Na5Dy4Si4O16F [I-4] by DFT-HSE06 (remark: 4f levels left out) => calculated VBM–CBM gap 6.66 eV
LiPuCo2P2 [P-3m1, No. 164] by DFT-HSE06 => calculated VBM–CBM gap 0.00 eV
Hf3Fe5P4 [Pm, No. 6] by DFT-HSE06 => calculated VBM–CBM gap 0.00 eV
GdTmAg2Te4 [Cmm2, No. 35] by DFT-HSE06 (remark: 4f levels left out) => calculated VBM–CBM gap 1.39 eV
C6H16ClN [P31c] by DFT-HSE06 => calculated VBM–CBM gap 7.12 eV
Ca2(SO4)2·H2O [C2] by DFT-HSE06 => calculated VBM–CBM gap 7.86 eV
ScHfPt4Si2 [Amm2] by DFT-r2SCAN => calculated VBM–CBM gap 0.00 eV
NaGaGe [P63/mmc, No. 194] by DFT-HSE06 => calculated VBM–CBM gap 0.71 eV
La2Ni3PdGa4 [P-4m2] by DFT-r2SCAN => calculated VBM–CBM gap 0.00 eV
MgMnO3 [R-3] by GW (G0W0 from r²SCAN) => calculated VBM–CBM gap 3.70 eV
HfRhPdGa [I-4m2, No. 119] by DFT-r2SCAN => calculated VBM–CBM gap 0.00 eV
Y5AlSe4 [I4/m, No. 87] by DFT-r2SCAN => calculated VBM–CBM gap 0.00 eV
Cs2Cu2ZrTe4 [C222, No. 21] by DFT-HSE06 => calculated VBM–CBM gap 1.90 eV
AgAuSe4 [P2/c, No. 13] by DFT-HSE06 => calculated VBM–CBM gap 0.56 eV
RbMg2Cd2As3 [R-3m, No. 166] by DFT-HSE06 => calculated VBM–CBM gap 0.85 eV
C9H10AgNO2 [P21] by DFT-HSE06 => calculated VBM–CBM gap 4.80 eV
TiCoPt6 [P4/mmm, No. 123] by DFT-r2SCAN => calculated VBM–CBM gap 0.00 eV
K2MnRh2S6 [C2/m, No. 12] by DFT-HSE06 => calculated VBM–CBM gap 1.57 eV
FeNi3Al4 [P4/mmm, No. 123] by DFT-r2SCAN => calculated VBM–CBM gap 0.00 eV
AmSiF7 [P21, No. 4] by DFT-HSE06 => calculated VBM–CBM gap 3.71 eV
C14H14BrNO4 [P21] by DFT-HSE06 => calculated VBM–CBM gap 3.46 eV
CaSbO2I [Cmcm, No. 63] by DFT-r2SCAN => calculated VBM–CBM gap 3.08 eV
Sr2BeZrS5 [Cmc21] by DFT-HSE06 => calculated VBM–CBM gap 1.74 eV
K2TiSi3O9 [R3, No. 146] by DFT-HSE06 => calculated VBM–CBM gap 5.34 eV